Calculated properties

crystal & space group & case & theory & result & lab value \\
\hline
NaAuF4 & I4/mcm & - & r2SCAN meta-GGA & calculated density 5.977 g cm⁻³; average nearest-neighbor distance ⟨d$_{NN}$⟩ 2.018 Å; cell parameter a 5.614 Å; c 10.44 Å; average distance between Au and its 4 nearest neighbours 1.938 Å & density 5.88 g/cm³ (KBrF4 type, powder, X-ray density), a = 5.64, c = 10.49 Å (KBrF4 type, X-ray powder diffraction) \\
Al3 As2 Ga1 P2 & No. 38 & - & r²SCAN+D3(BJ) & calculated min. direct gap 1.797 eV & - \\
SrCa3Cd2O6 & C2 & - & r2SCAN meta-GGA & enthalpy of formation -2.52 eV per atom & - \\
Ba2BiTaO6 & R-3 & - & HSE06+BSE & n(589 nm) with excitonic effects 2.451 & - \\
La2PbSnO6 & R-3 & - & DFT (PBEsol) & single-crystal elastic constant C13 43.28 GPa; single-crystal elastic constant C33 116.2 GPa; single-crystal elastic constant C44 33.97 GPa; polycrystalline Poisson's ratio ν (Hill average) 0.308; longitudinal sound speed in the polycrystalline material 4.503 km/s; transverse acoustic velocity v$_T$ in polycrystalline form 2.372 km/s & - \\
S2 Se1 Sr6 Te3 & No. 5 & - & r2SCAN meta-GGA & atomic volume 33.1 Å3/atom & - \\
Co2 Ge2 La1 Zr1 & No. 164 & - & r2SCAN meta-GGA & softest optical mode frequency at q = 0 (negative if unstable) 101.2 cm-1 & - \\
Pt2 Te1 & No. 194 & - & DFT (PBEsol) & atomic volume 19.2 Å3/atom & - \\
TiCu3 & Pmmn & -0.5% uniaxial strain along [100] & SG4 & atomic volume 12.5 Å3/atom & - \\
Zr2SSe2Te & Cm & -1.5% uniaxial strain along [010], other dimensions held & DFT-LDA & DOS near E$_F$ (about ±0.2 eV) 0.133 states/eV per atom & - \\
Cd1 Mg1 P3 Sb1 Si2 & No. 1 & - & r2SCAN meta-GGA & average distance between Sb and its 4 nearest neighbours 2.657 Å & - \\
hexagonal antiperovskite Ba$_3$NSb & - & - & HSE06 hybrid DFT & enthalpy of formation -0.95 eV per atom & - \\
gallium tantalate & No. 65 & +3% strain along [010], no Poisson relaxation & DFT (PBEsol) & calculated min. direct gap 2.124 eV & - \\
cubic tin dioxide & No. 205 & strained +1.5% in shear between [110] and [001] & r2SCAN meta-GGA & strain energy E$_s$ 0.950 meV per atom; stress in shear 1.833 GPa & - \\
Tl2ZrBr5I & I4mm & - & HSE06 hybrid DFT & calculated min. direct gap 3.377 eV & - \\
3R-copper aluminum oxide & - & +1.5% (10$\bar{1}$0) biaxial strain, out-of-plane dimension fixed & HSE06 hybrid DFT & calculated E$_{gap}$ 3.29 eV & - \\